DFT results

r2SCAN run on Hf2FeAl (P4/mmm) finished: volume-normalised absorption cross-section of a small spherical particle in water over 400–700 nm = 9.4 μm²/μm³, volume-normalised absorption cross-section of a small spherical particle in water over 700–1350 nm = 4.7 μm²/μm³
r2SCAN run on CaScGa2 (Amm2) finished: volume-normalised absorption cross-section of a small spherical particle in water over 400–700 nm = 21 μm²/μm³, volume-normalised absorption cross-section of a small spherical particle in water over 700–1350 nm = 5.7 μm²/μm³
r2SCAN+rVV10 run on Cs2InSbI6 (R-3) finished: volume-normalised absorption cross-section of a small spherical particle in water over 400–700 nm = 24 μm²/μm³, volume-normalised absorption cross-section of a small spherical particle in water over 700–1350 nm = 6.4 μm²/μm³
r2SCAN run on Al2Ir2La (P4/nmm) finished: volume-normalised absorption cross-section of a small spherical particle in water over 400–700 nm = 12 μm²/μm³, volume-normalised absorption cross-section of a small spherical particle in water over 700–1350 nm = 4.9 μm²/μm³
r2SCAN run on PtCaSi (Pnma) finished: volume-normalised absorption cross-section of a small spherical particle in water over 400–700 nm = 25 μm²/μm³, volume-normalised absorption cross-section of a small spherical particle in water over 700–1350 nm = 6.0 μm²/μm³
r2SCAN run on Sn2Al2Sr2Ba (Immm) finished: volume-normalised absorption cross-section of a small spherical particle in water over 400–700 nm = 12 μm²/μm³, volume-normalised absorption cross-section of a small spherical particle in water over 700–1350 nm = 3.9 μm²/μm³
r2SCAN run on La2Au5Si3 (Ibam) finished: volume-normalised absorption cross-section of a small spherical particle in water over 400–700 nm = 21 μm²/μm³, volume-normalised absorption cross-section of a small spherical particle in water over 700–1350 nm = 6.9 μm²/μm³
r2SCAN run on Nb2Pd3Cu (P4/mmm) finished: volume-normalised absorption cross-section of a small spherical particle in water over 400–700 nm = 14 μm²/μm³, volume-normalised absorption cross-section of a small spherical particle in water over 700–1350 nm = 3.6 μm²/μm³
r2SCAN run on RhTaTi3 (C2/m) finished: volume-normalised absorption cross-section of a small spherical particle in water over 400–700 nm = 13 μm²/μm³, volume-normalised absorption cross-section of a small spherical particle in water over 700–1350 nm = 3.8 μm²/μm³
r2SCAN run on Pt12Y3Sb (P4/mmm) finished: volume-normalised absorption cross-section of a small spherical particle in water over 400–700 nm = 8.9 μm²/μm³, volume-normalised absorption cross-section of a small spherical particle in water over 700–1350 nm = 4.4 μm²/μm³
r2SCAN run on CoRhPt2 (P4mm) finished: volume-normalised absorption cross-section of a small spherical particle in water over 400–700 nm = 12 μm²/μm³, volume-normalised absorption cross-section of a small spherical particle in water over 700–1350 nm = 2.3 μm²/μm³
r2SCAN run on PdMnCaAs2 (I-4m2) finished: volume-normalised absorption cross-section of a small spherical particle in water over 400–700 nm = 16 μm²/μm³, volume-normalised absorption cross-section of a small spherical particle in water over 700–1350 nm = 7.1 μm²/μm³
r2SCAN run on ScPdCu4 (F-43m) finished: volume-normalised absorption cross-section of a small spherical particle in water over 400–700 nm = 17 μm²/μm³, volume-normalised absorption cross-section of a small spherical particle in water over 700–1350 nm = 6.9 μm²/μm³
r2SCAN run on RhNi2Mn (I-4m2) finished: volume-normalised absorption cross-section of a small spherical particle in water over 400–700 nm = 11 μm²/μm³, volume-normalised absorption cross-section of a small spherical particle in water over 700–1350 nm = 3.7 μm²/μm³
r2SCAN run on Ir2Mg5La (Immm) finished: volume-normalised absorption cross-section of a small spherical particle in water over 400–700 nm = 21 μm²/μm³, volume-normalised absorption cross-section of a small spherical particle in water over 700–1350 nm = 4.7 μm²/μm³
r2SCAN+rVV10 run on InTiS2 (P3m1) finished: volume-normalised absorption cross-section of a small spherical particle in water over 400–700 nm = 27 μm²/μm³, volume-normalised absorption cross-section of a small spherical particle in water over 700–1350 nm = 5.5 μm²/μm³
r2SCAN run on Pt4Pd5Si4 (I4/m) finished: volume-normalised absorption cross-section of a small spherical particle in water over 400–700 nm = 18 μm²/μm³, volume-normalised absorption cross-section of a small spherical particle in water over 700–1350 nm = 4.6 μm²/μm³
r2SCAN run on CrZrSi (I4/mmm) finished: volume-normalised absorption cross-section of a small spherical particle in water over 400–700 nm = 15 μm²/μm³, volume-normalised absorption cross-section of a small spherical particle in water over 700–1350 nm = 5.0 μm²/μm³
r2SCAN run on ZnMg2Sc2 (I4/mmm) finished: volume-normalised absorption cross-section of a small spherical particle in water over 400–700 nm = 22 μm²/μm³, volume-normalised absorption cross-section of a small spherical particle in water over 700–1350 nm = 4.4 μm²/μm³
r2SCAN run on Sr2GaSn (Amm2) finished: volume-normalised absorption cross-section of a small spherical particle in water over 400–700 nm = 15 μm²/μm³, volume-normalised absorption cross-section of a small spherical particle in water over 700–1350 nm = 5.3 μm²/μm³
r2SCAN run on Y6GeSe3S2 (C2/m) finished: volume-normalised absorption cross-section of a small spherical particle in water over 400–700 nm = 22 μm²/μm³, volume-normalised absorption cross-section of a small spherical particle in water over 700–1350 nm = 21 μm²/μm³
r2SCAN run on BiAl2Au5 (Immm) finished: volume-normalised absorption cross-section of a small spherical particle in water over 400–700 nm = 14 μm²/μm³, volume-normalised absorption cross-section of a small spherical particle in water over 700–1350 nm = 3.2 μm²/μm³
r2SCAN run on Au4Pt2Ca (I4/mmm) finished: volume-normalised absorption cross-section of a small spherical particle in water over 400–700 nm = 20 μm²/μm³, volume-normalised absorption cross-section of a small spherical particle in water over 700–1350 nm = 4.8 μm²/μm³
r2SCAN+rVV10 run on SnAg2BaAs (I4mm) finished: volume-normalised absorption cross-section of a small spherical particle in water over 400–700 nm = 15 μm²/μm³, volume-normalised absorption cross-section of a small spherical particle in water over 700–1350 nm = 9.8 μm²/μm³
r2SCAN run on AgGa2Al (P3m1) finished: volume-normalised absorption cross-section of a small spherical particle in water over 400–700 nm = 5.2 μm²/μm³, volume-normalised absorption cross-section of a small spherical particle in water over 700–1350 nm = 1.1 μm²/μm³
r2SCAN run on η-Cr3Nb3C finished: volume-normalised absorption cross-section of a small spherical particle in water over 400–700 nm = 9.7 μm²/μm³, volume-normalised absorption cross-section of a small spherical particle in water over 700–1350 nm = 3.2 μm²/μm³
r2SCAN run on TaPt3Al2 (P4/mmm) finished: volume-normalised absorption cross-section of a small spherical particle in water over 400–700 nm = 17 μm²/μm³, volume-normalised absorption cross-section of a small spherical particle in water over 700–1350 nm = 5.7 μm²/μm³
r2SCAN run on PdNbTi2 (P4/mmm) finished: volume-normalised absorption cross-section of a small spherical particle in water over 400–700 nm = 14 μm²/μm³, volume-normalised absorption cross-section of a small spherical particle in water over 700–1350 nm = 3.5 μm²/μm³
r2SCAN run on PdPt5As (P4/mmm) finished: volume-normalised absorption cross-section of a small spherical particle in water over 400–700 nm = 15 μm²/μm³, volume-normalised absorption cross-section of a small spherical particle in water over 700–1350 nm = 4.0 μm²/μm³
r2SCAN run on SrB6 (Pm-3m) finished: volume-normalised absorption cross-section of a small spherical particle in water over 400–700 nm = 3.5 μm²/μm³, volume-normalised absorption cross-section of a small spherical particle in water over 700–1350 nm = 0.03 μm²/μm³
r2SCAN run on La2Pd3P (Fmmm) finished: volume-normalised absorption cross-section of a small spherical particle in water over 400–700 nm = 17 μm²/μm³, volume-normalised absorption cross-section of a small spherical particle in water over 700–1350 nm = 5.6 μm²/μm³
r2SCAN run on ZrRuAl2 (P4/mmm) finished: volume-normalised absorption cross-section of a small spherical particle in water over 400–700 nm = 15 μm²/μm³, volume-normalised absorption cross-section of a small spherical particle in water over 700–1350 nm = 9.0 μm²/μm³